DFT results

Compound; System; Functional; Remark; Result
bare Ru(0001); "dicarbonyl(cyclopentadienyl)(ethyl)ruthenium adsorbed on a full inhibitor layer of acetylacetone (enol) (bound by Hacac → C5H7O2* + ½ H2; 2.5 per nm²), less one molecule per cell,, 1.57 nm² cell"; rev-vdW-DF2//r²SCAN+rVV10; "not checked against measurements; it binds more strongly between the inhibitors"; molecular adsorption energy (negative if bound) -0.75 eV
monoclinic hafnium(IV) oxide; Fe atom occupying a Hf lattice site, μ_tot(q = 0) = 4 μB, μ_tot(q = -1) = 5 μB; HSE06 hybrid DFT; "the spin is unsure; such values missed their lab check"; "effective phonon energy (charge 0, along the 0/-1 configuration coordinate) 31 meV; relaxation energy (charge -1, from the geometry of charge 0) 1.20 eV; Huang Rhys factor (charge -1, from the geometry of charge 0) 32; effective phonon energy (charge -1, along the 0/-1 configuration coordinate) 32 meV; emission width at 0 K (electron capture at charge 0) 0.59 eV"